hydroxylated β-Ga2O3(010), with 5.8 terminal OH and 5.8 bridging OH per nm², reaction O-SnBr3* + H2O → O-SnBr2(OH)* + HBr (co-reactant's ligand exchange; following O-H* + SnBr4 → O-SnBr3* + HBr; the grafted Sn is bonded to one O and two OH of the surface), 1.37 nm² cell
functional: r2SCAN+rVV10
zero-point correction to E_ads before reaction: 0.14 eV
ZPE contribution to the overall reaction energy, with reactants and products both at infinite separation: -0.07 eV

amorphous Ga-Zn oxide (Ga:Zn = 1:5), Zn atom (bonded to 4 O; 3.59 Å from the defect) at an O vacancy holding one H (charge +1; as H on metal; the missing O was bonded to 1 Ga and 2 Zn; nearest metals Ga at 1.7 Å, Zn at 1.9 Å, Zn at 2.1 Å, Ga at 3.2 Å and Zn at 3.2 Å)
functional: HSE06 on r2SCAN geometries
remark: such values missed their lab check; a learned potential made the glass
⁶⁷Zn quadrupolar coupling constant C_Q: 32.6 MHz